Calculations on Sr6Au5As (space group Immm, no. 71) with r²SCAN yield a permittivity at 633 nm (ε1) of -2.7 and a permittivity at 633 nm (ε2) of 9.7.

Calculations on Hf2Rh4Pd2B (space group I4/mmm) with r²SCAN yield a permittivity at 633 nm (ε1) of 14 and a permittivity at 633 nm (ε2) of 30.

With r²SCAN, we obtain for ordered ScSe0.8S0.2 (space group Immm, no. 71) a permittivity at 633 nm (ε1) of -4.4 and a permittivity at 633 nm (ε2) of 3.0.

With r²SCAN, we obtain for Ca2YPt3 (space group Cmmm) a permittivity at 633 nm (ε1) of -14 and a permittivity at 633 nm (ε2) of 14.

Calculations on Mg2In2Bi3 (space group P-1) with r2SCAN+rVV10 yield a permittivity at 633 nm (ε1) of -3.9 and a permittivity at 633 nm (ε2) of 23.

With r²SCAN, we obtain for ordered LaGa0.8Al0.2 (space group P4/mmm, no. 123) a permittivity at 633 nm (ε1) of -2.9 and a permittivity at 633 nm (ε2) of 22.

With r²SCAN, we obtain for Mo3PtN (space group Pm-3m, no. 221) a permittivity at 633 nm (ε1) of -0.81 and a permittivity at 633 nm (ε2) of 20.

With r²SCAN, we obtain for Fe3Sn (space group Pm-3m, no. 221) a permittivity at 633 nm (ε1) of -11 and a permittivity at 633 nm (ε2) of 19.

Calculations on TiVAl2 (space group P4/mmm, no. 123) with r²SCAN yield a permittivity at 633 nm (ε1) of 2.0 and a permittivity at 633 nm (ε2) of 21.

With r²SCAN, we obtain for Ca3Ge5 (space group P-62m) a permittivity at 633 nm (ε1) of 12 and a permittivity at 633 nm (ε2) of 23.

Calculations on Ni4Zn3Ga2 (space group C2/m, no. 12) with r²SCAN yield a permittivity at 633 nm (ε1) of -4.0 and a permittivity at 633 nm (ε2) of 12.

Calculations on Zn6Ga2Al (space group P-1, no. 2) with r²SCAN yield a permittivity at 633 nm (ε1) of -34 and a permittivity at 633 nm (ε2) of 26.

Calculations on NiBi2 (space group Pnma) with r2SCAN+rVV10 yield a permittivity at 633 nm (ε1) of -4.1 and a permittivity at 633 nm (ε2) of 28.

Calculations on Ti3CTe (space group Cmcm, no. 63) with r²SCAN yield a permittivity at 633 nm (ε1) of -0.19 and a permittivity at 633 nm (ε2) of 17.

Calculations on Hf3Ni7P4 (space group C2/m, no. 12) with r²SCAN yield a permittivity at 633 nm (ε1) of 5.9 and a permittivity at 633 nm (ε2) of 20.

Calculations on CaScPt2 (space group P4/mmm, no. 123) with r²SCAN yield a permittivity at 633 nm (ε1) of -10 and a permittivity at 633 nm (ε2) of 9.2.

Calculations on Ca2Ag3Zn4Al (space group P-4m2, no. 115) with r²SCAN yield a permittivity at 633 nm (ε1) of -19 and a permittivity at 633 nm (ε2) of 9.0.

With r²SCAN, we obtain for CaAcZnGa (space group F-43m, no. 216) a permittivity at 633 nm (ε1) of -3.4 and a permittivity at 633 nm (ε2) of 27.

With r²SCAN, we obtain for La3Ni2Ag2Si4 (space group Immm, no. 71) a permittivity at 633 nm (ε1) of 4.6 and a permittivity at 633 nm (ε2) of 12.

With r²SCAN, we obtain for SrPd2SnSb (space group P4/nmm) a permittivity at 633 nm (ε1) of -8.9 and a permittivity at 633 nm (ε2) of 9.0.

Calculations on Ca4Ge5Si2 (space group P2/m, no. 10) with r²SCAN yield a permittivity at 633 nm (ε1) of 0.27 and a permittivity at 633 nm (ε2) of 19.

Calculations on Mg6IrIn2 (space group Immm, no. 71) with r²SCAN yield a permittivity at 633 nm (ε1) of -0.82 and a permittivity at 633 nm (ε2) of 27.

With r²SCAN, we obtain for YNi2Zn10 (space group Fmmm) a permittivity at 633 nm (ε1) of -7.1 and a permittivity at 633 nm (ε2) of 22.

With r²SCAN, we obtain for Sr2Au4ZnSi3 (space group P-4m2, no. 115) a permittivity at 633 nm (ε1) of -1.7 and a permittivity at 633 nm (ε2) of 17.